{"compound": "a-In–Ga–Zn–O with cation ratio In:Ga:Zn = 3:1:2", "system": "O atom (bonded to 2 In, 1 Ga and 1 Zn; 3.15 Å from the defect) at interstitial H (charge -1; as a hydroxyl; nearest metals Zn at 2.2 Å, In at 2.5 Å, In at 2.7 Å, Ga at 3.3 Å and Ga at 3.3 Å)", "method": "LAK on r2SCAN geometries", "remark": "such values missed their lab check; a learned potential made the glass; the structure isn't a minimum in HSE06; it may ionize in a larger cell; metals trap two of the electrons, and in HSE06 such forms are almost never as stable as charge +1; includes a lasting rearrangement of the glass", "¹⁷O QCC (C_Q) [MHz]": -1.63}
{"compound": "a-In–Ga–Zn–O with cation ratio In:Ga:Zn = 2:2:1", "system": "O atom (bonded to 3 Ga at 1.86 to 1.89 Å), quenched sample no. 4, free of defects", "method": "LAK on r2SCAN geometries", "remark": "such values missed their lab check; a learned potential made the glass", "¹⁷O QCC (C_Q) [MHz]": 3.72}
{"compound": "amorphous In-Zn oxide (In:Zn = 1:1)", "system": "O atom (bonded to 3 In and 1 Zn; 3.09 Å from the defect) at an O vacancy holding one H (charge +1; as H on metal; the missing O was bonded to 3 In and 1 Zn; nearest metals Zn at 2.0 Å, In at 2.2 Å, In at 2.2 Å, In at 2.7 Å and Zn at 3.3 Å)", "method": "LAK on r2SCAN geometries", "remark": "such values missed their lab check; a learned potential made the glass", "¹⁷O QCC (C_Q) [MHz]": 3.29}
{"compound": "amorphous InGaZnO4 of low density (5.53 g/cm³)", "system": "O atom (bonded to 1 In and 2 Ga at 1.82 to 2.10 Å), defect-free, quenched sample 8", "method": "LAK on r2SCAN geometries", "remark": "such values missed their lab check; a learned potential made the glass", "¹⁷O QCC (C_Q) [MHz]": 5.11}
{"compound": "a-In–Ga–Zn–O with cation ratio In:Ga:Zn = 1:3:6", "system": "O atom (bonded to 1 Ga and 2 Zn; to 1 Ga and 3 Zn without the defect; 2.60 Å from the defect) at interstitial H (charge +1; as a hydroxyl; nearest metals Zn at 2.4 Å, Zn at 2.5 Å, Zn at 2.6 Å, Zn at 2.8 Å and Zn at 2.9 Å)", "method": "LAK on r2SCAN geometries", "remark": "such values missed their lab check; a learned potential made the glass; includes a lasting rearrangement of the glass", "¹⁷O QCC (C_Q) [MHz]": 4.93}
{"compound": "non-crystalline In-Zn oxide of metal composition In:Zn = 1:3", "system": "O atom (bonded to 4 Zn; 3.54 Å from the defect) at an O vacancy holding one H (charge +1; as H on metal; the missing O was bonded to 1 In and 3 Zn; nearest metals In at 1.9 Å, Zn at 2.0 Å, Zn at 2.0 Å, Zn at 2.3 Å and Zn at 3.4 Å)", "method": "DFT-r2SCAN", "remark": "such values missed their lab check; a learned potential made the glass; includes a lasting rearrangement of the glass; the sign means little, as η is near 1", "¹⁷O QCC (C_Q) [MHz]": 3.34, "asymmetry η_Q of the quadrupole coupling tensor": 0.94}
{"compound": "a-In–Ga–Zn–O with cation ratio In:Ga:Zn = 3:2:1", "system": "O atom (bonded to 2 In and 1 Zn; 2.77 Å from the defect) at interstitial H (charge -1; as H on metal; nearest metals In at 1.7 Å, In at 2.0 Å, Ga at 2.6 Å, Ga at 2.7 Å and Ga at 3.5 Å)", "method": "DFT-r2SCAN", "remark": "such values missed their lab check; a learned potential made the glass; usually not the lowest form at this charge", "¹⁷O QCC (C_Q) [MHz]": 4.95, "asymmetry η_Q of the quadrupole coupling tensor": 0.36}
{"compound": "a-In–Ga–Zn–O with cation ratio In:Ga:Zn = 2:1:1", "system": "O atom (of a hydroxyl; neighbours In at 2.18 Å (which has 5 O), In at 2.28 Å (6 O), In at 2.38 Å (5 O); H at 0.977 Å; 0.98 Å from the defect) at interstitial H (charge +1; as a hydroxyl; nearest metals In at 2.6 Å, Ga at 2.6 Å, In at 2.7 Å, Ga at 2.8 Å and In at 2.8 Å)", "method": "HSE06 on r2SCAN geometries", "remark": "such values missed their lab check; a learned potential made the glass", "¹⁷O QCC (C_Q) [MHz]": -5.73, "asymmetry η_Q of the quadrupole coupling tensor": 0.50}
{"compound": "non-crystalline In-Ga oxide of metal composition In:Ga = 1:1", "system": "O atom (bonded to 1 In and 2 Ga; 2.31 Å from the defect) at an O vacancy holding two H (charge +2; as one H on metal and a hydroxyl; the missing O was bonded to 1 In and 2 Ga; nearest metals Ga at 1.8 Å, Ga at 1.9 Å, In at 2.4 Å, Ga at 3.4 Å and In at 3.8 Å)", "method": "DFT-r2SCAN", "remark": "such values missed their lab check; a learned potential made the glass", "¹⁷O QCC (C_Q) [MHz]": 4.31, "asymmetry η_Q of the quadrupole coupling tensor": 0.81}
{"compound": "a-In–Ga–Zn–O with cation ratio In:Ga:Zn = 1:4:1", "system": "O atom (neighbours Ga at 1.81 Å (which has 4 O), Ga at 1.84 Å (4 O), Ga at 2.01 Å (5 O); 2.26 Å from the defect) at an O vacancy holding one H (charge +1; as H on metal; the missing O was bonded to 3 Ga; nearest metals Ga at 1.8 Å, Ga at 2.0 Å, Ga at 2.1 Å, Ga at 2.8 Å and Ga at 3.4 Å)", "method": "LAK on r2SCAN geometries", "remark": "such values missed their lab check; a learned potential made the glass", "¹⁷O QCC (C_Q) [MHz]": 5.75, "asymmetry η_Q of the quadrupole coupling tensor": 0.51}
{"compound": "a-In–Ga–Zn–O with cation ratio In:Ga:Zn = 10:1:1", "system": "O atom (of a hydroxyl; neighbours In at 2.13 Å (which has 6 O), In at 2.25 Å (6 O), In at 2.34 Å (6 O); H at 1.008 Å; 1.01 Å from the defect) at interstitial H (charge +1; as a hydroxyl; nearest metals Zn at 2.2 Å, In at 2.6 Å, In at 2.7 Å, In at 2.8 Å and In at 2.9 Å)", "method": "DFT-r2SCAN", "remark": "such values missed their lab check; a learned potential made the glass", "¹⁷O QCC (C_Q) [MHz]": -4.00, "asymmetry η_Q of the quadrupole coupling tensor": 0.68}
{"compound": "amorphous In2O3", "system": "O atom (bonded to 4 In at 2.14 to 2.25 Å), defect-free, quenched sample 4", "method": "r2SCAN with semicore states", "remark": "such values missed their lab check; a learned potential made the glass", "¹⁷O QCC (C_Q) [MHz]": 2.57}
{"compound": "non-crystalline In-Ga oxide of metal composition In:Ga = 1:2", "system": "O atom (bonded to 1 In and 2 Ga; to 2 In and 2 Ga without the defect; 3.92 Å from the defect) at an O vacancy (charge +2; the missing O was bonded to 1 In and 2 Ga; nearest metals Ga at 1.7 Å, Ga at 1.9 Å, In at 2.2 Å, In at 3.2 Å and Ga at 3.5 Å)", "method": "LAK on r2SCAN geometries", "remark": "such values missed their lab check; a learned potential made the glass", "¹⁷O QCC (C_Q) [MHz]": 4.41}
{"compound": "a-In–Ga–Zn–O with cation ratio In:Ga:Zn = 1:1:2", "system": "O atom (bonded to 1 Ga and 2 Zn at 1.75 to 1.94 Å), quenched sample no. 6, free of defects", "method": "DFT-r2SCAN", "remark": "such values missed their lab check; a learned potential made the glass", "¹⁷O QCC (C_Q) [MHz]": 6.13, "asymmetry η_Q of the quadrupole coupling tensor": 0.83}
{"compound": "a-In–Ga–Zn–O with cation ratio In:Ga:Zn = 5:1:3", "system": "O atom (bonded to 3 In; 2.99 Å from the defect) at an O vacancy holding one H (charge -1; as H on metal; the missing O was bonded to 1 Ga and 2 Zn; nearest metals Zn at 2.0 Å, Zn at 2.0 Å, Ga at 2.1 Å, In at 2.6 Å and Ga at 3.3 Å)", "method": "HSE06 on r2SCAN geometries", "remark": "such values missed their lab check; a learned potential made the glass; metals trap two of the electrons, and in HSE06 such forms are almost never as stable as charge +1", "¹⁷O QCC (C_Q) [MHz]": 5.81}
{"compound": "amorphous In-Zn oxide (In:Zn = 1:2)", "system": "O atom (bonded to 2 In and 2 Zn; 3.72 Å from the defect) at an O vacancy (charge +2; the missing O was bonded to 1 In and 3 Zn; nearest metals Zn at 2.0 Å, Zn at 2.2 Å, In at 2.4 Å, Zn at 2.7 Å and Zn at 3.3 Å)", "method": "HSE06 on r2SCAN geometries", "remark": "such values missed their lab check; a learned potential made the glass; includes a lasting rearrangement of the glass", "¹⁷O QCC (C_Q) [MHz]": -1.62}
{"compound": "a-In–Ga–Zn–O with cation ratio In:Ga:Zn = 4:1:1", "system": "O atom (bonded to 3 In and 1 Zn at 1.96 to 2.20 Å), quenched sample no. 4, free of defects", "method": "DFT-r2SCAN", "remark": "such values missed their lab check; a learned potential made the glass", "¹⁷O QCC (C_Q) [MHz]": -1.65, "asymmetry η_Q of the quadrupole coupling tensor": 0.83}
{"compound": "non-crystalline In-Ga oxide of metal composition In:Ga = 1:5", "system": "O atom (bonded to 1 In and 2 Ga; 2.72 Å from the defect) at an O vacancy (charge 0; the missing O was bonded to 1 In and 3 Ga; nearest metals Ga at 1.3 Å, In at 2.2 Å, Ga at 2.4 Å, Ga at 3.0 Å and In at 3.5 Å)", "method": "DFT-r2SCAN", "remark": "such values missed their lab check; a learned potential made the glass", "¹⁷O QCC (C_Q) [MHz]": 3.84, "asymmetry η_Q of the quadrupole coupling tensor": 0.46}
{"compound": "non-crystalline In-Ga oxide of metal composition In:Ga = 3:1", "system": "O atom (bonded to 3 In and 1 Ga; 3.91 Å from the defect) at an O vacancy (charge +2; the missing O was bonded to 4 In and 1 Ga; nearest metals Ga at 2.2 Å, In at 2.2 Å, In at 2.4 Å, In at 2.5 Å and In at 2.6 Å)", "method": "DFT-r2SCAN", "remark": "such values missed their lab check; a learned potential made the glass; includes a lasting rearrangement of the glass; the sign means little, as η is near 1", "¹⁷O QCC (C_Q) [MHz]": 3.27, "asymmetry η_Q of the quadrupole coupling tensor": 0.93}
{"compound": "a-In–Ga–Zn–O with cation ratio In:Ga:Zn = 1:2:1", "system": "O atom (bonded to 2 Ga and 1 Zn; 3.17 Å from the defect) at interstitial H (charge +1; as a hydroxyl; nearest metals In at 2.5 Å, Ga at 2.5 Å, In at 2.6 Å, Ga at 3.0 Å and Ga at 3.0 Å)", "method": "LAK on r2SCAN geometries", "remark": "such values missed their lab check; a learned potential made the glass; includes a lasting rearrangement of the glass", "¹⁷O QCC (C_Q) [MHz]": 5.89}
{"compound": "amorphous In-Ga-Zn oxide (In:Ga:Zn = 1:1:4)", "system": "O atom (bonded to 1 Ga and 3 Zn; 3.09 Å from the defect) at an O vacancy (charge +2; the missing O was bonded to 1 In, 1 Ga and 2 Zn; nearest metals Ga at 2.0 Å, Zn at 2.1 Å, Zn at 2.6 Å, In at 2.7 Å and Zn at 3.2 Å)", "method": "DFT-r2SCAN", "remark": "such values missed their lab check; a learned potential made the glass; includes a lasting rearrangement of the glass", "¹⁷O QCC (C_Q) [MHz]": -2.63, "asymmetry η_Q of the quadrupole coupling tensor": 0.70}
{"compound": "a-In–Ga–Zn–O with cation ratio In:Ga:Zn = 5:1:6", "system": "O atom (neighbours In at 2.11 Å (which has 5 O), In at 2.17 Å (5 O), In at 2.20 Å (5 O); 2.7 Å from the defect) at interstitial H (charge -1; as H on metal; nearest metals Zn at 1.7 Å, In at 2.0 Å, In at 2.8 Å, In at 3.0 Å and Zn at 3.1 Å)", "method": "LAK on r2SCAN geometries", "remark": "such values missed their lab check; a learned potential made the glass; usually not the lowest form at this charge", "¹⁷O QCC (C_Q) [MHz]": 3.06, "asymmetry η_Q of the quadrupole coupling tensor": 0.65}
{"compound": "non-crystalline In-Zn oxide of metal composition In:Zn = 1:5", "system": "O atom (bonded to 1 In and 3 Zn at 1.96 to 2.09 Å), quenched sample no. 1, free of defects", "method": "HSE06 on r2SCAN geometries", "remark": "such values missed their lab check; a learned potential made the glass", "¹⁷O QCC (C_Q) [MHz]": -2.14}
{"compound": "a-In–Ga–Zn–O with cation ratio In:Ga:Zn = 3:1:1", "system": "O atom (bonded to 3 In and 1 Zn; 3.29 Å from the defect) at interstitial H (charge -1; as H on metal; nearest metals In at 1.7 Å, In at 2.1 Å, In at 3.1 Å, In at 3.5 Å and Ga at 4.0 Å)", "method": "DFT-r2SCAN", "remark": "such values missed their lab check; a learned potential made the glass; usually not the lowest form at this charge; includes a lasting rearrangement of the glass", "¹⁷O QCC (C_Q) [MHz]": -1.42, "asymmetry η_Q of the quadrupole coupling tensor": 0.68}
{"compound": "amorphous Ga₂O₃", "system": "O atom (bonded to 3 Ga at 1.83 to 1.91 Å) (the lower in coupling of 2 such), quenched sample no. 2, free of defects", "method": "LAK on r2SCAN geometries", "remark": "such values missed their lab check; a learned potential made the glass", "¹⁷O QCC (C_Q) [MHz]": 5.17}
{"compound": "amorphous In-Ga-Zn oxide (In:Ga:Zn = 4:2:3)", "system": "O atom (of a hydroxyl; neighbours In at 2.14 Å (which has 6 O), In at 2.18 Å (6 O), In at 2.22 Å (6 O); H at 1.020 Å; 1.02 Å from the defect) at interstitial H (charge -1; as a hydroxyl; nearest metals Zn at 2.4 Å, Zn at 2.6 Å, Ga at 2.7 Å, In at 2.8 Å and In at 2.8 Å)", "method": "HSE06 on r2SCAN geometries", "remark": "such values missed their lab check; a learned potential made the glass; metals trap two of the electrons, and in HSE06 such forms are almost never as stable as charge +1", "¹⁷O QCC (C_Q) [MHz]": -3.57, "asymmetry η_Q of the quadrupole coupling tensor": 0.37}
{"compound": "amorphous Ga-Zn oxide (Ga:Zn = 5:1)", "system": "O atom (bonded to 3 Ga and 1 Zn; 3.23 Å from the defect) at interstitial H (charge -1; as H on metal; nearest metals Zn at 1.7 Å, Ga at 1.7 Å, Zn at 3.1 Å, Ga at 3.2 Å and Zn at 3.2 Å)", "method": "DFT-r2SCAN", "remark": "such values missed their lab check; a learned potential made the glass; usually not the lowest form at this charge; includes a lasting rearrangement of the glass", "¹⁷O QCC (C_Q) [MHz]": -2.14, "asymmetry η_Q of the quadrupole coupling tensor": 0.87}